r²SCAN gives orthorhombic AuGeS (Pmn2$_{1}$) a gold electric field gradient (V$_{zz}$) of -8.66 ×10²¹ V/m², a η of the EFG at Au of 0.25, a magnitude of the Au quadrupole coupling constant of 115 MHz and a highest zero-field quadrupole resonance frequency of the Au nuclei of 57.9 MHz. r²SCAN gives tetragonal La$_{2}$IrPt$_{3}$Al$_{4}$ (P$\bar{4}$m2) an iridium electric field gradient (V$_{zz}$) of 7.92 ×10²¹ V/m² and a η of the EFG at Ir of 0.00. r²SCAN gives tetragonal Y$_{2}$ScAl (P4mm) a scandium electric field gradient (V$_{zz}$) of 0.20 ×10²¹ V/m², a η of the EFG at Sc of 0.24, a magnitude of the Sc quadrupole coupling constant of 1.08 MHz, a highest zero-field quadrupole resonance frequency of the Sc nuclei of 0.230 MHz, an aluminum electric field gradient (V$_{zz}$) of -1.69 ×10²¹ V/m² and a η of the EFG at Al of 0.09. r²SCAN predicts that hexagonal Mg$_{3}$AuAl$_{3}$Si$_{2}$ (P$\bar{6}$2m) has a gold electric field gradient (V$_{zz}$) of -2.32 ×10²¹ V/m² and a η of the EFG at Au of 0.00. r²SCAN predicts that orthorhombic CaAuGa (Pnma) has a gold electric field gradient (V$_{zz}$) of 19.3 ×10²¹ V/m² and a η of the EFG at Au of 0.43. r²SCAN gives rhombohedral Y$_{2}$Rh$_{3}$Ir (R$\bar{3}$m) an iridium electric field gradient (V$_{zz}$) of -16.9 ×10²¹ V/m² and a η of the EFG at Ir of 0.00. r²SCAN gives orthorhombic HgZn$_{2}$O$_{3}$ (Fdd2) a mercury electric field gradient (V$_{zz}$) of 7.43 ×10²¹ V/m², a η of the EFG at Hg of 0.74, a magnitude of the Hg quadrupole coupling constant of 69.5 MHz and a highest zero-field quadrupole resonance frequency of the Hg nuclei of 37.8 MHz. r²SCAN predicts that SrAu4Cd2 (I4/mmm) has a gold electric field gradient (V$_{zz}$) of 11.1 ×10²¹ V/m² and a η of the EFG at Au of 0.88. r²SCAN gives tetragonal RbCoOsP$_{2}$ (I$\bar{4}$m2) an osmium electric field gradient (V$_{zz}$) of 18.3 ×10²¹ V/m², a η of the EFG at Os of 0.00, a magnitude of the Os quadrupole coupling constant of 381 MHz and a highest zero-field quadrupole resonance frequency of the Os nuclei of 191 MHz. r²SCAN gives orthorhombic SrPt$_{2}$In$_{5}$ (Immm) a platinum electric field gradient (V$_{zz}$) of 5.76 ×10²¹ V/m² and a η of the EFG at Pt of 0.09. r²SCAN predicts that tetragonal Ca$_{2}$NiIrN$_{2}$ (P4$_{2}$/mnm) has an iridium electric field gradient (V$_{zz}$) of -57.6 ×10²¹ V/m² and a η of the EFG at Ir of 0.02. r²SCAN gives tetragonal CsOsRhP$_{2}$ (I$\bar{4}$m2) an osmium electric field gradient (V$_{zz}$) of 17.5 ×10²¹ V/m² and a η of the EFG at Os of 0.00. r²SCAN predicts that Sc3RhPt3 (R-3) has a platinum electric field gradient (V$_{zz}$) of 10.7 ×10²¹ V/m² and a η of the EFG at Pt of 0.27. r²SCAN predicts that hexagonal HfPtIn (P$\bar{6}$2c) has a hafnium electric field gradient (V$_{zz}$) of 13.3 ×10²¹ V/m², a η of the EFG at Hf of 0.78, a magnitude of the Hf quadrupole coupling constant of 1082 MHz and a highest zero-field quadrupole resonance frequency of the Hf nuclei of 217 MHz. r²SCAN gives orthorhombic Mg$_{3}$NiIr$_{2}$ (Cmmm) an iridium electric field gradient (V$_{zz}$) of -3.98 ×10²¹ V/m² and a η of the EFG at Ir of 0.17. r²SCAN predicts that monoclinic LaPtAuSn$_{2}$ (P2$_{1}$/m) has a platinum electric field gradient (V$_{zz}$) of -3.54 ×10²¹ V/m² and a η of the EFG at Pt of 0.25. r²SCAN predicts that trigonal LiBaIrF$_{6}$ (P312) has an iridium electric field gradient (V$_{zz}$) of -0.32 ×10²¹ V/m², a η of the EFG at Ir of 0.00, a magnitude of the Ir quadrupole coupling constant of 6.29 MHz and a highest zero-field quadrupole resonance frequency of the Ir nuclei of 3.15 MHz. r²SCAN gives tetragonal TiIrCuZn (I$\bar{4}$m2) an iridium electric field gradient (V$_{zz}$) of -15.6 ×10²¹ V/m² and a η of the EFG at Ir of 0.00. r²SCAN predicts that La2MgIr2 (P4/mbm) has an iridium electric field gradient (V$_{zz}$) of 15.4 ×10²¹ V/m², a η of the EFG at Ir of 0.64, a magnitude of the Ir quadrupole coupling constant of 304 MHz and a highest zero-field quadrupole resonance frequency of the Ir nuclei of 162 MHz. r²SCAN predicts that MgIrAuZn (Pmmm) has an iridium electric field gradient (V$_{zz}$) of 9.90 ×10²¹ V/m² and a η of the EFG at Ir of 0.50. r²SCAN predicts that VNiRuPt (Pmmm) has a platinum electric field gradient (V$_{zz}$) of 12.3 ×10²¹ V/m² and a η of the EFG at Pt of 0.29. r²SCAN gives trigonal YBiIrO$_{6}$ (P$\bar{3}$1c) an iridium electric field gradient (V$_{zz}$) of 3.96 ×10²¹ V/m², a η of the EFG at Ir of 0.00, a magnitude of the Ir quadrupole coupling constant of 78.2 MHz and a highest zero-field quadrupole resonance frequency of the Ir nuclei of 39.1 MHz. r²SCAN predicts that rhombohedral YPtAuZn (R3m) has a platinum electric field gradient (V$_{zz}$) of 20.2 ×10²¹ V/m², a η of the EFG at Pt of 0.00, a gold electric field gradient (V$_{zz}$) of 17.2 ×10²¹ V/m² and a η of the EFG at Au of 0.00. r2SCAN+rVV10 predicts that monoclinic Rb$_{2}$AgHgCl$_{6}$ (P2$_{1}$/c) has a mercury electric field gradient (V$_{zz}$) of -34.6 ×10²¹ V/m², a η of the EFG at Hg of 0.07, a magnitude of the Hg quadrupole coupling constant of 323 MHz and a highest zero-field quadrupole resonance frequency of the Hg nuclei of 162 MHz. r²SCAN gives orthorhombic La$_{2}$Ag$_{2}$Au (Amm2) a gold electric field gradient (V$_{zz}$) of 25.7 ×10²¹ V/m², a η of the EFG at Au of 0.85, a magnitude of the Au quadrupole coupling constant of 340 MHz and a highest zero-field quadrupole resonance frequency of the Au nuclei of 189 MHz. r²SCAN gives rhombohedral Fe$_{3}$IrSi$_{4}$ (R3) an iridium electric field gradient (V$_{zz}$) of 8.07 ×10²¹ V/m², a η of the EFG at Ir of 0.11, a magnitude of the Ir quadrupole coupling constant of 159 MHz and a highest zero-field quadrupole resonance frequency of the Ir nuclei of 79.7 MHz. r2SCAN+rVV10 predicts that Cs6AuH3Br2 (C2/m) has a gold electric field gradient (V$_{zz}$) of 2.68 ×10²¹ V/m², a η of the EFG at Au of 0.02, a magnitude of the Au quadrupole coupling constant of 35.5 MHz and a highest zero-field quadrupole resonance frequency of the Au nuclei of 17.7 MHz. r2SCAN+rVV10 gives trigonal CsHgTaCl$_{6}$ (P312) a mercury electric field gradient (V$_{zz}$) of 2.86 ×10²¹ V/m² and a η of the EFG at Hg of 0.00. r2SCAN+rVV10 predicts that trigonal SrAu$_{2}$Te$_{2}$ (P$\bar{3}$m1) has a gold electric field gradient (V$_{zz}$) of 33.1 ×10²¹ V/m² and a η of the EFG at Au of 0.00. r²SCAN gives orthorhombic Ba$_{6}$IrPd$_{2}$ (Pnnm) an iridium electric field gradient (V$_{zz}$) of 4.58 ×10²¹ V/m², a η of the EFG at Ir of 0.24, a magnitude of the Ir quadrupole coupling constant of 90.5 MHz, a highest zero-field quadrupole resonance frequency of the Ir nuclei of 45.7 MHz, a palladium electric field gradient (V$_{zz}$) of -0.83 ×10²¹ V/m² and a η of the EFG at Pd of 0.49. r²SCAN predicts that tetragonal Hf$_{2}$MoIr (P4/mmm) has an iridium electric field gradient (V$_{zz}$) of -23.4 ×10²¹ V/m², a η of the EFG at Ir of 0.00, a magnitude of the Ir quadrupole coupling constant of 462 MHz and a highest zero-field quadrupole resonance frequency of the Ir nuclei of 231 MHz. r²SCAN predicts that La2YNi (Pnma) has a nickel electric field gradient (V$_{zz}$) of 5.32 ×10²¹ V/m², a η of the EFG at Ni of 0.39, a magnitude of the Ni quadrupole coupling constant of 20.8 MHz and a highest zero-field quadrupole resonance frequency of the Ni nuclei of 10.7 MHz.